First-principles data

When BaTiPdAs₂ in #119 is calculated with r²SCAN, the 4s-projected electron count per As site in the occupied bands is 1.7, the As 4s-band center vs. VBM (occupied states) is -11.30 eV, the 4p-projected electron count per As site in the occupied bands is 4.2 and the As 4p-band center vs. VBM (occupied states) is -3.27 eV.
We ran r²SCAN on CuCoGeS₄ in #74 and found that its 3d-projected electron count per Cu site in the occupied bands is 9.7, its Cu 3d-band center vs. VBM (occupied states) is -2.20 eV, its 3d-projected electron count per Co site in the occupied bands is 7.7, its Co 3d-band center vs. VBM (occupied states) is -2.05 eV, its 4s-projected electron count per Ge site in the occupied bands is 1.3 and its Ge 4s-band center vs. VBM (occupied states) is -9.63 eV.
When Sr₂CaNi₇B₂ in #166 is calculated with r²SCAN, the 3d-projected electron count per Ni site in the occupied bands is 8.9, the occupied Ni 3d band center relative to the Fermi level is -1.93 eV, the 2p-projected electron count per B site in the occupied bands is 2.9 and the occupied B 2p band center relative to the Fermi level is -4.25 eV.
We ran r2SCAN+rVV10 on LaMgSnBi in #47 and found that its 5p-projected electron count per Sn site in the occupied bands is 2.8, its occupied Sn 5p band center relative to the Fermi level is -2.28 eV, its 6s-projected electron count per Bi site in the occupied bands is 1.7, its occupied Bi 6s band center relative to the Fermi level is -11.17 eV, its 6p-projected electron count per Bi site in the occupied bands is 3.5 and its occupied Bi 6p band center relative to the Fermi level is -2.81 eV.
When CsPrMo₂O₈ in #49 is calculated with r²SCAN, the 5p-projected electron count per Cs site in the occupied bands is 6.0, the Cs 5p-band center vs. VBM (occupied states) is -5.82 eV, the 5d-projected electron count per Pr site in the occupied bands is 1.1, the Pr 5d-band center vs. VBM (occupied states) is -2.75 eV, the 4d-projected electron count per Mo site in the occupied bands is 3.4 and the Mo 4d-band center vs. VBM (occupied states) is -3.57 eV.
When RbTiO(PO4) in Pna21 is calculated with r²SCAN, the 4p-projected electron count per Rb site in the occupied bands is 6.0, the Rb 4p-band center vs. VBM (occupied states) is -8.23 eV, the 3d-projected electron count per Ti site in the occupied bands is 1.9, the Ti 3d-band center vs. VBM (occupied states) is -2.91 eV, the 3p-projected electron count per P site in the occupied bands is 1.0 and the P 3p-band center vs. VBM (occupied states) is -4.87 eV.
When Ba₆Bi₃Sb in #14 is calculated with r2SCAN+rVV10, the 5p-projected electron count per Ba site in the occupied bands is 6.0, the Ba 5p-band center vs. VBM (occupied states) is -13.42 eV, the 6s-projected electron count per Bi site in the occupied bands is 1.9, the Bi 6s-band center vs. VBM (occupied states) is -9.15 eV, the 6p-projected electron count per Bi site in the occupied bands is 4.9 and the Bi 6p-band center vs. VBM (occupied states) is -0.60 eV.
We ran r²SCAN on FePt₄ZnGa₂ in #123 and found that its 3d-projected electron count per Fe site in the occupied bands is 6.5, its occupied Fe 3d band center relative to the Fermi level is -3.74 eV, its 5d-projected electron count per Pt site in the occupied bands is 9.1, its occupied Pt 5d band center relative to the Fermi level is -3.87 eV, its 3d-projected electron count per Zn site in the occupied bands is 10 and its occupied Zn 3d band center relative to the Fermi level is -7.83 eV.
When ScTiGe in #139 is calculated with r²SCAN, the 3d-projected electron count per Sc site in the occupied bands is 1.8, the occupied Sc 3d band center relative to the Fermi level is -1.63 eV, the 3d-projected electron count per Ti site in the occupied bands is 2.9, the occupied Ti 3d band center relative to the Fermi level is -1.59 eV, the 4s-projected electron count per Ge site in the occupied bands is 1.4 and the occupied Ge 4s band center relative to the Fermi level is -8.81 eV.
We ran r²SCAN on SrLa₅In₆ in #71 and found that its 5p-projected electron count per In site in the occupied bands is 2.1 and its occupied In 5p band center relative to the Fermi level is -1.42 eV.
When CuCrHfS₄ in #74 is calculated with r²SCAN, the 3d-projected electron count per Cu site in the occupied bands is 9.7, the Cu 3d-band center vs. VBM (occupied states) is -1.81 eV, the 3d-projected electron count per Cr site in the occupied bands is 4.7, the Cr 3d-band center vs. VBM (occupied states) is -2.59 eV, the 5d-projected electron count per Hf site in the occupied bands is 2.6 and the 3p-projected electron count per S site in the occupied bands is 4.7.
When Ca₂ZnGa₇ in #115 is calculated with r²SCAN, the 3d-projected electron count per Zn site in the occupied bands is 10, the occupied Zn 3d band center relative to the Fermi level is -7.74 eV, the 4s-projected electron count per Ga site in the occupied bands is 1.1, the occupied Ga 4s band center relative to the Fermi level is -6.96 eV, the 4p-projected electron count per Ga site in the occupied bands is 2.5 and the occupied Ga 4p band center relative to the Fermi level is -3.58 eV.
We ran r²SCAN on Ni₂Ga in #12 and found that its 3d-projected electron count per Ni site in the occupied bands is 8.9, its occupied Ni 3d band center relative to the Fermi level is -1.95 eV, its 4s-projected electron count per Ga site in the occupied bands is 1.2, its occupied Ga 4s band center relative to the Fermi level is -7.60 eV, its 4p-projected electron count per Ga site in the occupied bands is 2.5 and its occupied Ga 4p band center relative to the Fermi level is -4.41 eV.
When Ba2YCr3O7 in Pmmm is calculated with r2SCAN+U, the 5p-projected electron count per Ba site in the occupied bands is 5.9, the Ba 5p-band center vs. VBM (occupied states) is -12.24 eV, the 4d-projected electron count per Y site in the occupied bands is 1.2, the Y 4d-band center vs. VBM (occupied states) is -4.45 eV, the 3d-projected electron count per Cr site in the occupied bands is 4.3 and the Cr 3d-band center vs. VBM (occupied states) is -2.55 eV.
We ran r²SCAN on Pd2PtZn in P4/mmm and found that its 4d-projected electron count per Pd site in the occupied bands is 9.5, its occupied Pd 4d band center relative to the Fermi level is -2.74 eV, its 5d-projected electron count per Pt site in the occupied bands is 9.0, its occupied Pt 5d band center relative to the Fermi level is -2.67 eV, its 3d-projected electron count per Zn site in the occupied bands is 10 and its occupied Zn 3d band center relative to the Fermi level is -7.18 eV.
When NaLi₂YBi₂ in #164 is calculated with r²SCAN, the 4d-projected electron count per Y site in the occupied bands is 1.9, the 6s-projected electron count per Bi site in the occupied bands is 1.7, the Bi 6s-band center vs. VBM (occupied states) is -11.10 eV, the 6p-projected electron count per Bi site in the occupied bands is 4.4 and the Bi 6p-band center vs. VBM (occupied states) is -2.58 eV.
When Ba₂YbTaO₆ in #225 is calculated with r²SCAN, the 5p-projected electron count per Ba site in the occupied bands is 5.9, the Ba 5p-band center vs. VBM (occupied states) is -11.27 eV, the 5d-projected electron count per Yb site in the occupied bands is 1.4, the Yb 5d-band center vs. VBM (occupied states) is -3.13 eV, the 4f-projected electron count per Yb site in the occupied bands is 13 and the Yb 4f-band center vs. VBM (occupied states) is -1.32 eV.
When Sr₂AuIn₂ in #12 is calculated with r²SCAN, the 5d-projected electron count per Au site in the occupied bands is 9.7, the occupied Au 5d band center relative to the Fermi level is -4.59 eV, the 5s-projected electron count per In site in the occupied bands is 1.5, the occupied In 5s band center relative to the Fermi level is -5.32 eV, the 5p-projected electron count per In site in the occupied bands is 2.8 and the occupied In 5p band center relative to the Fermi level is -1.70 eV.
We ran r²SCAN on titanium(IV) iodate in #2 and found that its 3d-projected electron count per Ti site in the occupied bands is 1.9, its Ti 3d-band center vs. VBM (occupied states) is -3.45 eV, its 5p-projected electron count per I site in the occupied bands is 2.2, its I 5p-band center vs. VBM (occupied states) is -5.02 eV, its 2p-projected electron count per O site in the occupied bands is 4.9 and its O 2p-band center vs. VBM (occupied states) is -2.26 eV.
When CsAcGeO₄ in #11 is calculated with r²SCAN, the 5p-projected electron count per Cs site in the occupied bands is 5.9, the Cs 5p-band center vs. VBM (occupied states) is -6.63 eV, the 6d-projected electron count per Ac site in the occupied bands is 1.1, the Ac 6d-band center vs. VBM (occupied states) is -1.97 eV, the 5f-projected electron count per Ac site in the occupied bands is 0.4 and the Ac 5f-band center vs. VBM (occupied states) is -1.73 eV.
When LiPaSn2S5 in Cmc21 is calculated with r2SCAN+rVV10, the 6d-projected electron count per Pa site in the occupied bands is 2.7, the 5f-projected electron count per Pa site in the occupied bands is 1.6, the Pa 5f-band center vs. VBM (occupied states) is -2.25 eV, the 5s-projected electron count per Sn site in the occupied bands is 1.8, the Sn 5s-band center vs. VBM (occupied states) is -5.50 eV and the 5p-projected electron count per Sn site in the occupied bands is 1.6.
When YPd₂Al in #194 is calculated with r²SCAN, the 4d-projected electron count per Y site in the occupied bands is 1.9, the occupied Y 4d band center relative to the Fermi level is -2.55 eV, the 4d-projected electron count per Pd site in the occupied bands is 9.3, the occupied Pd 4d band center relative to the Fermi level is -3.53 eV, the 3p-projected electron count per Al site in the occupied bands is 2.2 and the occupied Al 3p band center relative to the Fermi level is -2.96 eV.
We ran r2SCAN+rVV10 on Na₂TlPSe₄ in #114 and found that its 6s-projected electron count per Tl site in the occupied bands is 1.9, its Tl 6s-band center vs. VBM (occupied states) is -4.25 eV, its 6p-projected electron count per Tl site in the occupied bands is 1.1, its 3p-projected electron count per P site in the occupied bands is 2.9, its 4p-projected electron count per Se site in the occupied bands is 4.6 and its Se 4p-band center vs. VBM (occupied states) is -2.01 eV.
When W₃MoTe₄Se₄ in #187 is calculated with r2SCAN+rVV10, the 5d-projected electron count per W site in the occupied bands is 5.1, the W 5d-band center vs. VBM (occupied states) is -2.75 eV, the 4d-projected electron count per Mo site in the occupied bands is 5.2, the Mo 4d-band center vs. VBM (occupied states) is -3.27 eV, the 5s-projected electron count per Te site in the occupied bands is 1.8 and the Te 5s-band center vs. VBM (occupied states) is -11.38 eV.
When Y₂ScPt₄Ga₃ in #115 is calculated with r²SCAN, the 4s-projected electron count per Ga site in the occupied bands is 1.2, the occupied Ga 4s band center relative to the Fermi level is -7.19 eV, the 4p-projected electron count per Ga site in the occupied bands is 2.4 and the occupied Ga 4p band center relative to the Fermi level is -3.42 eV.
We ran r2SCAN+rVV10 on C₂₀H₁₂CuN₂O₄ in #15 and found that its 2p-projected electron count per C site in the occupied bands is 2.6, its C 2p-band center vs. VBM (occupied states) is -5.33 eV, its 2p-projected electron count per O site in the occupied bands is 4.7 and its O 2p-band center vs. VBM (occupied states) is -3.64 eV.
When HfTi₂Sn in #63 is calculated with r²SCAN, the 5d-projected electron count per Hf site in the occupied bands is 3.2, the occupied Hf 5d band center relative to the Fermi level is -1.52 eV, the 3d-projected electron count per Ti site in the occupied bands is 2.9, the occupied Ti 3d band center relative to the Fermi level is -1.22 eV, the 5s-projected electron count per Sn site in the occupied bands is 1.3 and the occupied Sn 5s band center relative to the Fermi level is -8.20 eV.
We ran r2SCAN+rVV10 on Cs₃Sc₃ZrS₈ in #166 and found that its 5p-projected electron count per Cs site in the occupied bands is 6.0, its Cs 5p-band center vs. VBM (occupied states) is -8.28 eV, its 3d-projected electron count per Sc site in the occupied bands is 1.6, its 4d-projected electron count per Zr site in the occupied bands is 2.5, its 3p-projected electron count per S site in the occupied bands is 4.9 and its S 3p-band center vs. VBM (occupied states) is -1.90 eV.
When C₁₄H₁₆O in #2 is calculated with r2SCAN+rVV10, the 2p-projected electron count per C site in the occupied bands is 2.9, the C 2p-band center vs. VBM (occupied states) is -4.25 eV, the 1s-projected electron count per H site in the occupied bands is 0.7, the H 1s-band center vs. VBM (occupied states) is -4.61 eV, the 2p-projected electron count per O site in the occupied bands is 4.6 and the O 2p-band center vs. VBM (occupied states) is -3.00 eV.
When yttrium oxytelluride in #194 is calculated with r²SCAN, the 4d-projected electron count per Y site in the occupied bands is 1.4, the Y 4d-band center vs. VBM (occupied states) is -4.51 eV, the 2p-projected electron count per O site in the occupied bands is 4.9, the O 2p-band center vs. VBM (occupied states) is -4.70 eV, the 5s-projected electron count per Te site in the occupied bands is 1.6 and the Te 5s-band center vs. VBM (occupied states) is -11.11 eV.
When PdTi4S8 in C2/m is calculated with r²SCAN, the 4d-projected electron count per Pd site in the occupied bands is 8.9, the occupied Pd 4d band center relative to the Fermi level is -3.02 eV, the 3d-projected electron count per Ti site in the occupied bands is 2.7, the occupied Ti 3d band center relative to the Fermi level is -3.44 eV, the 3p-projected electron count per S site in the occupied bands is 4.6 and the occupied S 3p band center relative to the Fermi level is -3.69 eV.
We ran r²SCAN on Ba₂LaZrO₆ in #12 and found that its 5p-projected electron count per Ba site in the occupied bands is 5.9, its occupied Ba 5p band center relative to the Fermi level is -10.60 eV, its 5d-projected electron count per La site in the occupied bands is 1.3, its occupied La 5d band center relative to the Fermi level is -2.01 eV, its 4f-projected electron count per La site in the occupied bands is 0.3 and its occupied La 4f band center relative to the Fermi level is -1.03 eV.